- Be-Ge co-doped wurtzite GaN with 16.7% Be and 16.7% Ge on the cation sites, fully relaxed Ga32Be8Ge8N48 supercell, one special quasi-random structure: HSE06 (remark: not checked against measurements) electromechanical coupling kt² 0.9 %
- wz-Zn0.67Mg0.33O with In and compensating vacancies on 4.17% and 2.08% of the cation lattice sites, respectively, fully relaxed Zn29Mg16In2O48 supercell, one special quasi-random structure: LDA (remark: not checked against measurements; functionals disagree widely) electromechanical coupling kt² 18.2 %
- wurtzite GaN alloyed with Fe at 16.7% of the cation sites, fully relaxed Ga40Fe8N48 supercell, one special quasi-random structure: r²SCAN (remark: not checked against measurements; an electronic state is unsure) electromechanical coupling kt² 1.3 %
- wurtzite ZnS alloyed with Mg at 41.7% of the cation sites, fully relaxed Zn28Mg20S48 supercell, one special quasi-random structure: LDA (remark: not checked against measurements) electromechanical coupling kt² 1.9 %
- wz-ZnO with Sn and compensating vacancies on 2.08% and 2.08% of the cation lattice sites, respectively, fully relaxed Zn46SnO48 supercell, one special quasi-random structure: LDA (remark: not checked against measurements; the gap is narrow, which makes responses unsure) electromechanical coupling kt² 10.0 %